DFT results

tetragonal SrTiO3 (I4/mcm), Co on Ti's site, charge +1, spin 1, about C1 symmetry, nucleus: Sr with 12 O at 2.66 to 2.87 Å, 3.33 Å from the atom with the most spin, mean of 3 alike by HSE06 (remark: a lower, rearranged state exists; some of the distortion may be the host's own; the isotropic part lacks core polarization) => ⁸⁷Sr A-tensor principal component with the smallest absolute value -0.65 MHz, ⁸⁷Sr principal hyperfine coupling constant of intermediate magnitude -0.68 MHz, largest-magnitude principal value of the ⁸⁷Sr hyperfine tensor -1.41 MHz